Calculated properties

tetragonal AgInS2 by DFT (r2SCAN) => r2SCAN-calculated ε_inf 6.64
LiCN5H2 (No. 14) by DFT (r2SCAN) => r2SCAN-calculated ε_inf 2.70
defect chalcopyrite CdGa2Te4 (I-4) by DFT (r2SCAN) => r2SCAN-calculated ε_inf 8.70
CaYIO6 (No. 163) by DFT (r2SCAN) => r2SCAN-calculated ε_inf 3.30
Ba16HfSn7S32 (P1) by DFT (r2SCAN) => r2SCAN-calculated ε_inf 4.92
BaAg2SnS4 (I222) by DFT (r2SCAN) => r2SCAN-calculated ε_inf 6.15
Ag2GeS3 (Cmc21) by DFT (r2SCAN) => r2SCAN-calculated ε_inf 7.20
Zn2TaN3 (Cmc21) by DFT (r2SCAN) => r2SCAN-calculated ε_inf 6.37
BaSn3S4 (No. 6) by DFT (r2SCAN) => r2SCAN-calculated ε_inf 9.74
Mg2Al2Se5 (P-3m1) by DFT (r2SCAN) => r2SCAN-calculated ε_inf 5.38
Na3Ag3W2O6F6 (No. 148) by DFT (r2SCAN) => r2SCAN-calculated ε_inf 3.39
Rb2HfW3O12 (No. 166) by DFT (r2SCAN) => r2SCAN-calculated ε_inf 4.68